First-principles data

formula; case; theory; remark; result
α-cristobalite SiO2(101) with 4.9 single silanols per nm²; "band of the skeletal bend at CH bonded to two C and Hf (mixed with the bend of CH bonded to two C and Hf; skeletal bend at Hf bonded to 10 C, Cl and O; the higher in wavenumber of 2 such; 4 modes per cell) at the reacting site after the step O-H* + HfCp2Cl2 → O-Hf(C5H5)2Cl* + HCl, 1.6 nm² cell"; PBEsol; "not checked against measurements; the product may have lower forms; rough, from few k-points"; infrared intensity per cell, sum of the two in-plane polarizations 16 km/mol
a-InGaZnO4 surface at a coverage of 6.9 OH/nm²; band of the O-H stretch of weakly hydrogen-bonded OH bonded to two Zn (one mode per cell) at the reacting site after the step O-H* + O-AlCl2* → (O)2AlCl* + HCl (earlier: AlCl3 monomer binds at O-H and loses Cl as HCl), 1.2 nm² cell; r2SCAN+rVV10; "not checked against measurements; one small patch, and a learned potential made the glass; other bonds also changed, which the equation doesn't show; the product may have lower forms"; infrared intensity per cell for polarization perpendicular to the surface 82 km/mol